Simulation summary

non-crystalline Ga-Zn oxide of metal composition Ga:Zn = 1:1, Zn atom (bonded to 3 O; to 4 O without the defect; 2.44 Å from the defect) at an O vacancy (charge +2; the missing O was bonded to 4 Zn; nearest metals Zn at 1.8 Å, Zn at 2.1 Å, Zn at 2.4 Å, Zn at 2.5 Å and Ga at 3.0 Å) | LAK on r2SCAN geometries (remark: such values missed their lab check; a learned potential made the glass) | ⁶⁷Zn C_Q: 45.5 MHz
MoSSe bilayer on the AbA BcB-to-AbA CaC sliding path, upper layer Se-Mo-S and lower layer S-Mo-Se (bottom to top), strain: +2% biaxial, stacking order: bottom → top, anions: uppercase | rev-vdW-DF2 (remark: not checked against measurements; sensitive to the choice of valence shells) | shear domain-wall energy per unit length in the FK model: 0.871 eV/nm | tensile domain wall energy (Frenkel-Kontorova model): 1.404 eV/nm | tensile domain wall width (Frenkel-Kontorova model): 5.85 nm
gaseous Ni(CO)2(NMe3), name: dicarbonyl(trimethylamine)nickel | G0W0@ωB97X-D3(BJ)//ωB97X-D3(BJ) (remark: not checked against measurements) | ionization energy of occupied level 19, counted from the highest, degenerate levels grouped: 29.5 eV | ionization energy of occupied level 20, counted from the highest, degenerate levels grouped: 33.7 eV
formation of SiIN(CH3)2* and I* from adsorbed SiI2N(CH3)2 on (010)-oriented ScSi with Sc/Si surface termination (Miller indices for c < a < b) | rev-vdW-DF2 (remark: the saddle is mainly another motion than the bond's breaking; a reactant or product has no intact minimum) | Si–I distance in the transition state, breaking bond: 2.70 Å | ν_imag of the transition state (magnitude, slab frozen): 25 cm⁻¹ | net Bader charge on the adsorbate in the activated complex: -1.08 e | ZPVE correction to the forward barrier height: 0.00 eV
β-Si3N4(0001) (6.0 OH/nm², 6.0 NH/nm²), C atom (in C12H33HfN4; bonded to 3 H and N; C-N 1.48 Å) of reacted Hf(NEtMe)4 (turned into C12H33HfN4 (with H from the slab, on O)), coverage 0.67 × 10¹⁴ cm⁻² | r2SCAN ΔSCF on r2SCAN+rVV10 geometries (remark: not checked against measurements; the surface is metastable, as it has a lower form; other products may be lower) | C 1s core-level shift (CLS) vs. C bonded to 3 H and N in gas-phase TEMAH, averaged over 4 such atoms: 0.90 eV | initial-state effect on the C 1s CLBE shift, referenced to C bonded to 3 H and N in Hf(NEtMe)4 vapor, mean over 4 such atoms: 1.68 eV | final-state relaxation contribution to the C 1s BE shift with respect to C bonded to 3 H and N in the gas-phase tetrakis(ethylmethylamido)hafnium molecule, averaged over 4 such atoms: -0.78 eV
amorphous In-Ga-Zn-O (In:Ga:Zn = 1:1:2), Zn atom (bonded to 4 O; 3.40 Å from the defect) at an O vacancy with one H 2.1 Å away (charge -1; as H on metal; the missing O was bonded to 1 Ga and 3 Zn; the metals nearest to the vacant site are Ga at 1.5 Å, Zn at 1.7 Å, Zn at 1.8 Å, Zn at 2.0 Å and Zn at 3.3 Å) | DFT-r2SCAN (remark: not checked against measurements; a learned potential made the glass; it may ionize in a larger cell; metals trap two of the electrons, and in HSE06 such forms are almost never as stable as charge +1; without the cell's charged background, about 0.2 eV higher per unit of positive charge; with the core hole its sign may differ) | initial-state Zn 1s core-level binding energy shift relative to the Zn average in the defect-free film: 0.07 eV | initial-state Zn 1s core-level shift (CLS) from the same atom's binding energy in the pristine structure: 0.12 eV
anatase TiO2(001) hydroxylated to 4.7 terminal OH groups/nm², C atom (in C9H21O6Ti; bonded to 2 O and 2 C) of the adsorbed product of the step O-Ti(OiPr)3* + O3 → O-Ti(OiPr)2(OCMe2-OOOH)* (earlier: Ti(OiPr)4 binds at O-H and loses OiPr as iPrOH), coverage 0.78 × 10¹⁴ cm⁻² | r2SCAN ΔSCF on r2SCAN+rVV10 geometries (remark: not checked against measurements; the real surface's full reconstruction is left out; the product may have lower forms) | core-level C 1s binding-energy shift (relative to C bonded to H, O and 2 C in gaseous Ti(OiPr)4): 1.41 eV
hydroxylated α-Al2O3(0001), with 5.1 terminal OH and 5.1 bridging OH per nm², N atom (bonded to 2 C, and to Al of the surface) of intact adsorbed pyridine, coverage 0.73 per nm² | HSE06 ΔSCF on r2SCAN+rVV10 geometries (remark: not checked against measurements; a bond of the surface opens) | ΔBE(N 1s) relative to N bonded to 2 C in gaseous pyridine: 1.73 eV
m-ZrO2, Pd substituting for Zr, total spin moment of 2 μB in the +2 charge state and 1 μB in the +1 charge state, with a metastable structure in the +2 charge state | DFT-HSE06 (remark: the same atoms are lower as another defect) | generalised configuration coordinate offset ΔQ between the +2 and +1 charge states: 2.55 amu^½ Å | maximum displacement of any atom between the q = +2 and q = +1 geometries: 0.15 Å
Ge(111), with one H on each top Ge atom, band of the symmetric N-C stretch of CH3 bonded to N (3 modes per cell) at the reacting site after the step Ge-H* + Hf(NMe2)4 → Ge-Hf(NMe2)3* + HNMe2, 1.2 nm² cell | DFT-PBEsol (remark: the product may have lower forms) | intensity-weighted centroid of the harmonic frequencies: 960 cm⁻¹
niobium nitride (Nb4N3) (I4/mmm, #139), rhenium impurity atoms dissolved, element-rich limits at μi = μi(pure element) or where a vacancy formation energy reaches zero, other compounds neglected | optB86b-vdW on r2SCAN geometries (remark: not checked against measurements; this route is in doubt) | Q_int (equilibrium, Nb-rich, from the most stable site): 7.62 eV | Q_int (equilibrium, N-rich, from the most stable site): 9.63 eV
non-crystalline In-Zn oxide of metal composition In:Zn = 1:1, O atom (bonded to 4 In; 3.97 Å from the defect) at an O vacancy with one H 2.3 Å away (charge -1; as H on metal; the missing O was bonded to 1 In and 3 Zn; the metals nearest to the vacant site are In at 1.9 Å, Zn at 2.0 Å, Zn at 2.2 Å, Zn at 2.2 Å and In at 3.0 Å) | DFT-r2SCAN (remark: not checked against measurements; a learned potential made the glass; it may ionize in a larger cell; metals trap two of the electrons, and in HSE06 such forms are almost never as stable as charge +1; without the cell's charged background, about 0.2 eV higher per unit of positive charge; with the core hole its sign may differ) | initial-state O 1s core-level binding energy shift relative to the O average in the defect-free film: -0.39 eV | initial-state O 1s core-level shift (CLS) from the same atom's binding energy in the pristine structure: -0.21 eV
first transition state in the aqueous cleavage of the Zn-O bond of Zn(OH)(H2O)2-OSn(OH)3 (a cluster model of an oxide of In, Ga, Zn or Sn, such as IGZO or ITO) by H2O2 (keeping its O-O bond), 3 further explicit waters, etchant at 1 mol/L, a path on which the metal first binds the new group; at this point: Zn-O forms | B3LYP-D4/C-PCM | imaginary frequency magnitude: 73 cm⁻¹
the reaction Ni(CH2CHCH2)2* → Ni(CH2CHCH2)(CH2CCH2)* + H* on Ni-terminated δ-Ni2Si(100) (axes b < a < c) precovered with 8.6 SiCl per nm², 1.05 nm² cell | rev-vdW-DF2 (remark: this method missed its lab check on clean surfaces' barriers; the layer has a lower arrangement that the search missed; the surface itself rearranges; the layer rearranges into a higher form than its reference, and a lower one may exist; the barrier may be too low, as DFT didn't follow the whole path; the clean surface was searched harder than the layer; it binds differently on the clean surface) | transition-state energy relative to that on the clean surface, both referenced to the gas phase: 6.24 eV
Ru-Al compound Ru2Al3 (I4/mmm, #139), Co substituting for Al, lowest of the nonequivalent sites, elemental-reference or zero-vacancy-energy bounds for the rich limits, equilibrium with other compounds disregarded | DFT-r2SCAN (remark: not checked against measurements) | defect formation energy of dissolved Co, Ru-rich chemical potentials, bulk Co reference: 0.48 eV | defect formation energy of dissolved Co, Al-rich chemical potentials, bulk Co reference: 1.76 eV
hydrogen loss from adsorbed CH3CH(CH3)NCH2 (CH3CH(CH3)NCH2* → CH3CH(CH3)NCH* + H*) on the Ni/Si-terminated NiSi(010) slab with bulk axes b < a < c | harmonic transition-state theory on optB88-vdW//rev-vdW-DF2 (remark: the same calculation in rev-vdW-DF2 missed its lab check on barriers) | 200 °C forward rate constant, log10(k/s⁻¹): 3.6 | 300 °C forward rate constant, log10(k/s⁻¹): 5.3 | 400 °C forward rate constant, log10(k/s⁻¹): 6.5 | log10 of the backward rate constant in site⁻¹ s⁻¹ at 300 °C and unit coverages: 5.9 | log10 of the reaction probability per incident gas molecule at 300 °C: 0.0
intermediate of the gas-phase abstraction MoI4 + CH3 → MoI3 + CH3I, quartet, with both the old and the new bonds, off the path | ωB97X-D3(BJ) | Mo-I internuclear distance for the bond broken in going from reactants to products: 2.66 Å | MBO(Mo–I) for the bond broken during the reaction: 0.71 | C–I distance (bond formed in the reaction): 2.12 Å | C-I Mayer bond order (bond formed by the reaction): 1.01
SiH3CH3_ad → CH3_ad + SiH3_ad on I-precovered TaSi2(10-12) (Si-term., 6.5 I_ad/nm²), supercell area of 1.53 nm² | r2SCAN+rVV10//rev-vdW-DF2 (remark: the same calculation in rev-vdW-DF2 missed its lab check on clean surfaces' barriers; the barrier may be far too high, as the path may not begin at the reactant's lowest pose; the surface itself rearranges; the search may have missed a lower arrangement of the layer; only an estimate, as no saddle converged) | transition-state level on the energy profile, with the gas-phase reactant as zero: 1.60 eV
bare InAs (110) substrate, surface As atom (bonded to 3 In, and to Hf of the adsorbate; 0.2 Å below the adsorbate-free surface's top heavy atom) beside the adsorbed product of the step Hf(NMe2)4 → Hf(NMe2)3* + NMe2*, coverage 0.64 × 10¹⁴ cm⁻² | r2SCAN on r2SCAN+rVV10 geometries (remark: the product may have lower forms) | Bader atomic charge q(As) in the electronic ground state: -1.00 e | Bader charge on core-ionised As, counting the hole's positive charge: -0.95 e
bixbyite In2O3 (Ia-3, #206), defect pair of Ge substituting for In and Mg substituting for In, charge +1, spin 1/2, on the In site with 6 O at a mean 2.18 Å and the In site with 6 O at a mean 2.19 Å, about C1 symmetry, nucleus: In with 6 O at 2.11 to 2.29 Å, 2.29 Å from the atom with the most spin | PBEsol on HSE06 geometries (remark: a lower, rearranged state exists) | ¹¹⁵In nuclear quadrupole coupling constant: 152 MHz | Voronoi spin population of the atom: -0.005 electrons
aqueous reaction HF + C6H5F3Si (SMILES F[Si](F)(F)c1ccccc1) → SiF4 + C6H6 (SMILES c1ccccc1), 1 M undissociated species in pure water, implicit solvent only | DLPNO-CCSD(T)/CBS//B3LYP-D4 plus ωB97M-V/SMD solvation (remark: checked against only a few measurements; the continuum hydrates HF too weakly) | Gibbs free energy of reaction at 25 °C: -116.5 kJ/mol
diffusion of the pair of substitutional Ge and a vacancy on Si sites along the (114)[1-10] symmetric tilt grain boundary in C11b WSi2 | DFT-r2SCAN (remark: not checked against measurements) | migration energy along [1-10]: 1.87 eV | migration energy along [22-1]: 2.73 eV | lowest activation energy for migration along the boundary minus that in the bulk: 1.05 eV
ScF3(100) at its fivefold site, reaction Sc(C2H5)2* + F* + C2H6(g) → Sc(C2H5)3* + HF(g) at a top Sc atom (originally bonded to 5 F), 1.62 nm² cell | ωB97M-V//r2SCAN+rVV10 (remark: not checked against measurements; includes a rearrangement of the surface) | ΔE_rxn for the ligand-uptake step: 3.20 eV
non-polar orthorhombic (Pbcn) HfO2 with Nd on 6.25% of the cation sites and compensating vacancies on 1.56% of the O sites, clamped to the polar phase's (001) plane at -2% biaxial strain, in its own lowest orientation, one quasi-random Hf30Nd2O63 cell | DFT-r2SCAN (remark: not checked against measurements) | shortest cell edge in the pseudocubic setting: 4.953 Å | middle pseudocubic lattice parameter: 5.169 Å | largest pseudocubic lattice parameter: 5.738 Å
non-crystalline In-Ga oxide of metal composition In:Ga = 1:1, In atom (bonded to 5 O; 3.53 Å from the defect) at interstitial H (charge -1; as H on metal; nearest metals Ga at 1.5 Å, In at 2.0 Å, In at 2.8 Å, Ga at 3.1 Å and In at 3.5 Å) | DFT-r2SCAN (remark: not checked against measurements; a learned potential made the glass; usually not the lowest form at this charge; without the cell's charged background, about 0.2 eV higher per unit of positive charge; with the core hole its sign may differ) | initial-state In 1s core-level binding energy shift relative to the In average in the defect-free film: 0.29 eV | initial-state In 1s core-level shift (CLS) from the same atom's binding energy in the pristine structure: -0.02 eV
non-crystalline In-Ga oxide of metal composition In:Ga = 3:1, In atom (bonded to 6 O and 1 H; to 6 O without the defect; 2.15 Å from the defect) at interstitial H (charge -1; as H on metal; nearest metals In at 1.8 Å, In at 2.1 Å, In at 2.3 Å, In at 2.8 Å and In at 3.5 Å) | DFT-r2SCAN (remark: such values missed their lab check, which had only other elements; a learned potential made the glass; usually not the lowest form at this charge) | ¹¹⁵In C_Q: -321 MHz | quadrupole asymmetry parameter η: 0.34
beta-Ga2O3 (C2/m), Rh on Ga's site, octahedral Ga site, neutral | DFT-r2SCAN | Rh displacement from the ideal lattice site: 0.08 Å
amorphous In-Ga-Zn oxide (In:Ga:Zn = 3:2:1), O atom (neighbours Ga at 1.85 Å (which has 5 O), In at 2.09 Å (5 O), In at 2.12 Å (4 O); 2.53 Å from the defect) at an O vacancy holding one H (charge +1; as H on metal; the missing O was bonded to 2 In, 1 Ga and 1 Zn; nearest metals In at 2.0 Å, In at 2.1 Å, Ga at 2.7 Å, Zn at 2.9 Å and Zn at 3.0 Å) | LAK ΔSCF on r2SCAN geometries (remark: not checked against measurements; a learned potential made the glass; without the cell's charged background, about 0.2 eV higher per unit of positive charge) | O 1s core-level shift (CLS) from the mean O binding energy in the pristine film: -0.24 eV
hydroxylated monoclinic HfO2(-111), with 2.3 terminal OH and 2.3 bridging OH per nm², then modified (OH replaced by Cl: 3.1 per nm²), recoil ejection of HfCl2 from the surface, kick along the outward normal to the group HfCl2 as a whole with ligands that it shared with its neighbours, which has 5 Hf-O and 3 Cl-Hf bonds to the surface and whose Hf lies 1.83 Å below the highest atom, 1.31 nm² cell at 0 K, one trajectory after a recoil of 18.42 eV, the departing fragment being the kicked atoms with any ligands that hung on them, less any that have broken away | r2SCAN molecular dynamics | F_max, restoring force on the departing fragment: 7.24 eV/Å | rise of the leaving fragment at the point of greatest force pulling it back: 0.85 Å
surface obtained by adding 11.2 Br atoms per nm² to bare Cu(110), recoil ejection of Br from the surface, 4.446 eV primary knock-on atom Br in the topmost position, 2 Br–Cu bonds to the slab, directed along the normal toward vacuum, 0.72 nm² cell, 0 K, one simulation | r2SCAN molecular dynamics | elevation of Br relative to its starting height at an elapsed time of 16.46 fs: 0.53 Å | elevation of Br relative to its starting height at an elapsed time of 35.04 fs: 1.06 Å | elevation of Br relative to its starting height at an elapsed time of 56.96 fs: 1.59 Å | elevation of Br relative to its starting height at an elapsed time of 78.82 fs: 2.02 Å | elevation of Br relative to its starting height at an elapsed time of 110.67 fs: 2.53 Å | elevation of Br relative to its starting height at an elapsed time of 152.52 fs: 3.06 Å
4H-SiC (P63mc), Cl on C's site, 4H polytype, hexagonal (h) C site, charge -1, no free-carrier scattering, 1e20 defects/cm³ | PBEsol (partly with r2SCAN force constants) + T-matrix and Boltzmann transport (remark: the same calculation in r2SCAN missed its lab check on dopants that give free carriers; from a small supercell, whose images affect the defect strongly) | mean rate of pure mass-difference scattering of phonons by defects at 2 THz: 0.060 ns⁻¹ | mean rate of pure mass-difference scattering of phonons by defects at 3 THz: 0.33 ns⁻¹ | mean rate of pure mass-difference scattering of phonons by defects at 4 THz: 1.2 ns⁻¹ | mean rate of pure mass-difference scattering of phonons by defects at 6 THz: 11 ns⁻¹ | mean rate of pure mass-difference scattering of phonons by defects at 8 THz: 48 ns⁻¹ | mean rate of pure mass-difference scattering of phonons by defects at 12 THz: 21 ns⁻¹
Zr at the Σ3 (112)[1-10] symmetric tilt grain boundary of bcc W, replacing W at the most compressed boundary site, coverage of one solute atom per 0.74 nm² | DFT-r2SCAN (remark: this method missed its lab check) | segregation energy from substitutional solution in bulk tungsten (negative when the solute is bound): 0.12 eV